Calculated properties

Al$_{5}$Cr$_{2}$V$_{2}$ in Immm, no. 71 | DFT (LDA) | N(E) within ~0.4 eV of E$_{F}$: 0.926 states/eV per atom | spin polarisation near the Fermi level: 1.70 % | max. atomic spin moment m$_{s}$: 0.781 Bohr magnetons
AuIn2 in P31m, Ag substituting for Au (site 1 of 2), 1 in 9 | DFT (r2SCAN) | N(E) within ~0.4 eV of E$_{F}$: 0.404 states/eV per atom
InMg$_{2}$Nb in P4/mmm, no. 123 | DFT-PBEsol | N(E) within ~0.4 eV of E$_{F}$: 0.417 states/eV per atom
SnTe$_{2}$Y$_{3}$ in C2/c, no. 15, iodine substituting for tellurium (site 2 of 2), 1 out of 12 | HSE12s | N(E) within ~0.4 eV of E$_{F}$: 0.309 states/eV per atom